DFT results

crystal & case & functional & remark & ¹⁷O quadrupolar coupling constant C_Q [MHz] & electric field gradient asymmetry parameter \\
\hline
amorphous InGaZnO₄ with a low mass density of 5.53 g cm⁻³ & O atom (neighbours Ga at 1.81 Å (which has 4 O), Zn at 1.99 Å (4 O), In at 2.06 Å (4 O); 1.8 Å from the defect) at an O vacancy (charge +2; the missing O was bonded to 3 In and 1 Ga; nearest metals Ga at 2.1 Å, In at 2.4 Å, In at 2.4 Å, In at 2.6 Å and In at 3.1 Å) & r²SCAN & such values missed their lab check; a learned potential made the glass & 5.28 & 0.55 \\